First-principles data

BaTeSe (Cc)
functional: HSE06
calculated minimum direct band gap: 1.28 eV
calculated band gap with SOC: 1.17 eV
calculated lowest direct energy gap with spin–orbit effects: 1.23 eV

BaCa$_{3}$Ni (Pm-3m)
functional: r²SCAN
absorption cross section per particle volume (C$_{abs}$/V) for a small sphere immersed in water, 400 to 700 nm: 37 μm²/μm³
absorption cross section per particle volume (C$_{abs}$/V) for a small sphere immersed in water, 700 to 1350 nm: 8.1 μm²/μm³

C$_{9}$H$_{10}$AgNO$_{3}$ (P2$_{1}$)
functional: r2SCAN+rVV10
heat of formation: -0.3 eV atom⁻¹

Tl2FeSbF6 (P21/m)
functional: r2SCAN+U+rVV10
heat of formation: -2.0 eV atom⁻¹

NiPtSb (P2$_{1}$/m)
functional: r²SCAN
intraband plasma frequency: 5.39 eV
RMS Fermi velocity: 7.29 ×10⁵ m/s
figure of merit ρ$_{0λ}$: 13.0 ×10⁻¹⁶ Ω m²
lowest Drude plasma frequency: 4.61 eV
largest principal plasma frequency: 6.24 eV
ρλ product along the best axis: 9.86 ×10⁻¹⁶ Ω m²

Sc$_{6}$CoRu (I4/mmm)
functional: r²SCAN
DOS(E$_{F}$): 0.62 per eV per atom

CdIn$_{2}$Cl$_{2}$F$_{2}$ (C2/m)
functional: HSE06
calculated minimum direct band gap: 3.33 eV
calculated band gap with SOC: 3.01 eV

C$_{3}$H$_{4}$N$_{6}$O (P2$_{1}$/c)
functional: r2SCAN+rVV10
bulk modulus divided by modulus of rigidity: 2.27
longitudinal speed of sound: 3.76 km/s
shear sound velocity: 1.98 km/s
v$_{m}$: 2.21 km/s
Debye temperature: 311 K
minimal lattice thermal conductivity (k$_{min}$): 0.96 W/m·K